Calculated properties

[r²SCAN] tetragonal Ca1 Zn11 [I4_1/amd, no. 141], substitutional Ag on the Zn site (site 1 of 3), 1 in every 22 substituted: unit-cell parameter a = 10.56 angstrom, c = 6.710 angstrom, average bond length at the dopant site (12 nearest neighbors) = 2.836 angstrom, relative change in volume per atom = 0.750 %
[r²SCAN] YZnGe [P63/mmc]: unit-cell parameter a = 4.190 angstrom, c = 15.89 angstrom
[M06-SX] tetragonal As1 Sc1 Te1 [P4/nmm, no. 129], substitutional P on the As site, 1 in every 8 substituted: density of states N(E) averaged over approximately EF ± 0.4 eV = 0.220 states/eV per atom
[GGA-PBEsol] orthorhombic B2 Si1 Ta5 [Fmmm, no. 69], substitutional Ge on the Si site, 1 in every 4 substituted: ΔE_sub = 0.60 eV
[r²SCAN] trigonal NbS (niobium monosulfide) [P3m1, no. 156], substitutional Y on the Nb site, 1 in every 18 substituted: ΔE_sub = -1.51 eV
[GGA-PBEsol] tetragonal Mg4 Sr3 Y1 [P4/mmm, no. 123], neutral Sr self-interstitial, cell size N_atoms = 32: density of states N(E) averaged over approximately EF ± 0.4 eV = 0.895 states/eV per atom
[HSE] HfTi2Si2 [P4/mbm], (100) surface, 3.4 Å film: theoretical energy band gap = 0.00 eV
[PBEsol+DMFT] VOF [Pnma], (100) surface, 10.5 Å film: largest local d moment surviving at long times in the paramagnet = 1.971 Bohr magnetons, largest instantaneous d-shell magnetic moment = 2.143 Bohr magnetons